DFT results

Crystal & Space group & Case & Theory & Remark & Electron affinity χ [eV] & observed \\
\hline
NaI & Fm-3m & (110) surface, 4.5 Å film & DFT (r2SCAN) & - & 1.90 & NaI (Fm-3m): electron affinity 1.5 eV \\
PbHgSeTe & P63mc & sheet, 1 layer & PBE+D3 & doubtful & 5.32 & - \\